Computed values

With r2SCAN meta-GGA, we obtain for a W-for-Co substitution in cubic Laves phase TaCo2 (1 in 16) a density of states within about 0.4 eV of the Fermi energy of 1.039 states/eV per atom, a spin polarization ratio near the Fermi energy of -0.93 %, a total spin magnetic moment of the cell of 23.5 Bohr magnetons and a maximum atom-resolved spin moment of 1.548 Bohr magnetons.
Calculations on TaMnPt2 [P4/mmm, No. 123] with DFT (PBEsol) yield a density of states within about 0.4 eV of the Fermi energy of 0.464 states/eV per atom, a spin polarization ratio near the Fermi energy of -41.98 % and a maximum atom-resolved spin moment of 2.389 Bohr magnetons.
With r2SCAN meta-GGA, we obtain for a Mg-for-Sn substitution in Au3SnSb2 [I4/mmm, No. 139] (1 in 5) a density of states within about 0.4 eV of the Fermi energy of 0.404 states/eV per atom.
Calculations on a Ge-for-Si substitution in Rh2AgSi [P4/mmm, No. 123] (1 in 8) with HSE06 hybrid DFT yield a density of states within about 0.4 eV of the Fermi energy of 0.325 states/eV per atom.
Calculations on a Pb-for-Al substitution in TiNb2Ru4Al [R-3m, No. 166] (1 in 4) with vdW-DF yield a density of states within about 0.4 eV of the Fermi energy of 0.770 states/eV per atom.
Calculations on a neutral vacant Se site (site 2 of 2) in PdNi3Se6 [R3, No. 146] (30-atom cell) with DFT (PBEsol) yield a density of states within about 0.4 eV of the Fermi energy of 0.605 states/eV per atom.
With vdW-DF-C09, we obtain for La2MnRh3Sb4 [P-4m2, No. 115] a density of states within about 0.4 eV of the Fermi energy of 0.582 states/eV per atom, a spin polarization ratio near the Fermi energy of -4.95 % and a maximum atom-resolved spin moment of 3.323 Bohr magnetons.
With optB88-vdW, we obtain for a neutral vacant Sn site (7-fold site) in Rh3Sn7 [Im-3m, No. 229] (40-atom cell) a density of states within about 0.4 eV of the Fermi energy of 0.403 states/eV per atom.
Calculations on an Ag-for-Cr substitution in L12 CrPt3 (1 in 8) with BLYP yield a density of states within about 0.4 eV of the Fermi energy of 1.155 states/eV per atom, a spin polarization ratio near the Fermi energy of 49.07 % and a maximum atom-resolved spin moment of 2.938 Bohr magnetons.
Calculations on a Cd-for-Pd substitution (site 1 of 3) in Sr2Pd4InAs3 [C222, No. 21] (1 in 12) with r2SCAN+rVV10 yield a density of states within about 0.4 eV of the Fermi energy of 0.471 states/eV per atom.
Calculations on a Ti-for-vanadium substitution in V2W [I4/mmm, No. 139] (1 in 18) with GAM yield a density of states within about 0.4 eV of the Fermi energy of 1.245 states/eV per atom.
With r2SCAN+SOC, we obtain for HfRh2Zn [P4/mmm, No. 123] a density of states within about 0.4 eV of the Fermi energy of 0.171 states/eV per atom.
With HSE12, we obtain for PdCuSn4 [Fmmm, No. 69] a density of states within about 0.4 eV of the Fermi energy of 0.324 states/eV per atom.
Calculations on a Ta-for-Ti substitution in Ti2InN MAX phase (1 in 16) with DFT (PBEsol) yield a density of states within about 0.4 eV of the Fermi energy of 0.519 states/eV per atom.
With HSE06 hybrid DFT, we obtain for neutral antisite In on the Au sublattice (site 4 of 5) in Au5In6Sb4 [P1, No. 1] (30-atom cell) a density of states within about 0.4 eV of the Fermi energy of 0.315 states/eV per atom.
Calculations on neutral antisite Ag on the Sc sublattice (next to 6 Ag, 4 Mg and 4 Sc) in Mg2Sc3Ag3 [P-1, No. 2] (32-atom cell) with HISS yield a density of states within about 0.4 eV of the Fermi energy of 0.474 states/eV per atom.